DFT results

pristine W(110), reaction Mo(MeCp)(CO)2(NO) → Mo(MeCp)(CO)(NO)* + CO* (Mo(MeCp)(CO)2(NO) = dicarbonyl(methylcyclopentadienyl)(nitrosyl)molybdenum) at a full inhibitor layer of butanethiol (bound by BuSH → C4H9* + S* + ½ H2; 2.7 per nm²), 1.48 nm² cell, gas at 10 Pa; transition-state theory on r2SCAN+rVV10 (remark: not checked against measurements; from a constrained structure, not a true saddle; other bonds change too; the inhibitors move aside, over an unknown barrier; the top may be a constrained point on the way into the layer; with estimated vibrations); log10(net TOF / s⁻¹) at 150 °C, without competing reactions: -7.1; log10(net TOF / s⁻¹) at 250 °C, without competing reactions: -6.7; log10(net TOF / s⁻¹) at 350 °C, without competing reactions: -6.4
H interstitial near the interfaces of a Hf0.5Zr0.5O2/SiO2/Si(001) gate stack, 4.8 Å into the amorphous Hf0.5Zr0.5O2 from interface 2, the first interface of SiO2 with Hf0.5Zr0.5O2, bonded to 1 O at charge +1, bonded to 1 Hf + 2 Zr at charge -1; HSE06 hybrid DFT (remark: one site in one model; the H stays a proton, with its electrons on the stack's own atoms; this method missed its lab check); U_eff = E(q+1) + E(q−1) − 2E(q) at q = 0: -1.99 eV
a-Si3N4 with 4.3 NH2/nm² and 4.3 NH/nm², reaction N-H* + Ru(dmpd)2 → N-Ru(dmpd)* + Hdmpd (Ru(dmpd)2 = bis(2,4-dimethylpentadienyl)ruthenium) at a full inhibitor layer of acetylacetone (enol) (bound by Hacac + NH2* → C5H7O2* + NH3; 3.4 per nm²), less one molecule per cell,, 1.16 nm² cell; r2SCAN+rVV10 (remark: not checked against measurements; a higher saddle may lie on the way; its edge-sharing tetrahedra may be unusually reactive; one patch of a glass that a learned potential made; the slab has a lower form); TS energy relative to separated reactants: 1.83 eV; transition-state energy relative to the adsorbed state: 2.69 eV; inhibitor-induced shift in transition-state energy (inhibited minus uninhibited surface, each at its best site): 1.54 eV
decomposition of surface-bound CCHCH2CCCH2CH2CO to surface-bound CCHCHCCCH2CH2CO and hydrogen adatom on Ir(211); optB88-vdW//rev-vdW-DF2 (remark: not checked against measurements); reaction energy for separately adsorbed reactants and products: -0.58 eV
free pair of neutral arsenic and lutetium atoms, lowest electronic state found, relative to the separate atoms; scalar-relativistic MP2 (remark: not checked against measurements); interaction energy ΔE_int at 0.6 Å: 1479.4 eV; interaction energy ΔE_int at 0.7 Å: 809.6 eV; interaction energy ΔE_int at 0.8 Å: 470.3 eV; interaction energy ΔE_int at 0.9 Å: 287.3 eV; interaction energy ΔE_int at 1 Å: 180.5 eV; interaction energy ΔE_int at 1.1 Å: 114.2 eV
amorphous oxide of In and Ga in the atomic ratio 3:1, In atom (neighbours O at 2.05, 2.13, 2.13, 2.22 and 2.29 Å; nearest metal Ga at 3.27 Å; 2.25 Å from the defect) at an O vacancy (charge +1; the missing O was bonded to 4 In; nearest metals In at 2.2 Å, In at 2.3 Å, In at 2.3 Å, In at 2.4 Å and In at 3.6 Å); r2SCAN meta-GGA (remark: a learned potential made the glass; it may ionize in a larger cell; this form is never the stable one in HSE06); atomic s spin population ρ_s in the PAW sphere: 0.018 electrons; spin-up minus spin-down p occupancy of the atom's PAW sphere: 0.013 electrons; atomic d spin population ρ_d within the PAW radius: 0.006 electrons
otherwise hydrogen-terminated Ge(110) surface, reaction H2S(g) → SH* + H* (dissociative adsorption) at two bonded surface atoms (bare Ge and bare Ge), 1.36 nm² cell; HSE06-D3(BJ)//r2SCAN+rVV10 with a CCSD(T) cluster correction (remark: r2SCAN+rVV10 missed its lab check on barriers); forward reaction barrier from the adsorbed state: 0.60 eV; transition state energy with respect to the isolated reactants: -0.11 eV; E_a,rev: 1.80 eV
single V atom on freestanding pristine monolayer HfS2 in the 1T phase; r2SCAN+rVV10 (remark: not checked against measurements; the saddle is unconfirmed; an electronic state is unsure; assumes that the spin changes freely); through-plane migration barrier across the sheet from the landing site: 2.92 eV
Si, In substitutional, charge 0, spin 1/2, about Cs symmetry, nucleus: Si with 3 Si at 2.33 to 2.35 Å and 1 In at 2.53 Å, 4.13 Å from the atom with the most spin, mean of 2 alike; DD-PBE0 on HSE06 geometries (remark: the cell is far too small for this state; the isotropic part lacks core polarization); ²⁹Si isotropic hf coupling (A_xx + A_yy + A_zz)/3: 0.06 MHz; ²⁹Si dipolar hyperfine coupling T (A∥ = a_iso + 2T): -3.19 MHz
bare TiN(100) versus amorphous Si3N4 with 4.3 NH2 and 4.3 NH per nm², initial uptake of tricarbonyl(trimethylenemethane)ruthenium after the inhibitor butylamine (100 Pa; a full layer wherever it stays), precursor at 10 Pa; transition-state theory on r2SCAN+rVV10 (no better than guessing on published processes) (remark: this method missed its lab check on sticking probabilities; first steps on ideal surfaces, not a film's selectivity; one patch of a glass that a learned potential made; the limits are for a further step that takes 1 s or no time; the slab has a lower form; this approach missed its lab check on selectivity; uptake on Si3N4 is rough; uptake on TiN(100) may be too low); log₁₀ of uptake rate on TiN(100) over Si3N4 (lower limit, 150 °C): -36.8; log₁₀ of uptake rate on TiN(100) over Si3N4 (lower limit, 350 °C): -25.6; upper bound on log10(r_TiN(100)/r_Si3N4) at 150 °C: -32.8; upper bound on log10(r_TiN(100)/r_Si3N4) at 350 °C: -21.5
gas-phase reaction Mo(OEt)4 → Mo(OH)(OEt)3 + C2H4; ωB97M-V//PBE0-D3(BJ) (remark: not checked against measurements; a ground state's spin is unsure); 298 K reaction enthalpy: 64.4 kJ/mol; Gibbs energy change on reaction at 298 K and 1 bar: 11 kJ/mol; Gibbs energy change on reaction at 500 K and 1 bar: -25 kJ/mol; Gibbs energy change on reaction at 700 K and 1 bar: -62 kJ/mol
amorphous InGaZnO_x (In/Ga/Zn molar ratio 1/1/2), Zn atom (neighbours O at 1.92, 1.93 and 1.96 Å; H at 1.70 Å; nearest metal Zn at 2.79 Å; 1.7 Å from the defect) at an O vacancy holding two H (charge +1; as two H on metals; the missing O was bonded to 1 Ga and 2 Zn; nearest metals Ga at 1.9 Å, Zn at 2.0 Å, Zn at 2.2 Å, Zn at 3.2 Å and Ga at 3.3 Å); HSE06 on r2SCAN geometries (remark: a learned potential made the glass; the structure isn't a minimum in HSE06; this form is never the stable one in HSE06); atomic s spin population ρ_s in the PAW sphere: -0.001 electrons; spin-up minus spin-down p occupancy of the atom's PAW sphere: 0.034 electrons; atomic d spin population ρ_d within the PAW radius: 0.051 electrons
HCl/In2O3(111) (bixbyite phase, coverage 1.7 nm⁻², clean starting surface), 1.78 nm² cell; r2SCAN+rVV10; q_Cl from Bader charge analysis, averaged over added Cl with 2 In in the first coordination shell: -0.68 e; d(Cl-In), mean for added Cl bonded to 2 In: 2.712 Å
B2 IrSc [Pm-3m]; PBEsol + Boltzmann transport with electron-phonon scattering (remark: the same calculation in r2SCAN missed its lab check; may not be converged); phonon contribution to the electrical resistivity at 295 K: 3.16 uOhm cm; phonon-limited electron mean free path at 295 K, calculated as ρλ divided by the phonon-limited resistivity: 79.6 nm
gas-phase addition of H2O to rhodium mono(acetylacetonate) affording RhH(acac)(OH), acac: acetylacetonate; r2SCAN-D4//ωB97X-D3(BJ) (remark: the same calculation in ωB97M-V missed its lab check on transition metals' reaction enthalpies; a ground state's spin is unsure); ΔH_r(T = 298 K): -118.5 kJ/mol
reaction Ru(acac)2(CO)* → Ru(acac)(CO)* + acac* on Ru/Si-terminated CsCl-type RuSi(110), acac: acetylacetonate; rev-vdW-DF2; stretched Ru-O bond length in the TS geometry (bond breaking): 2.54 Å; imaginary frequency of the transition state (magnitude, rigid slab): 71 1/cm; net charge on the adsorbate at the saddle point (Bader partitioning): -1.44 e; zero-point energy contribution to the forward activation barrier: -0.06 eV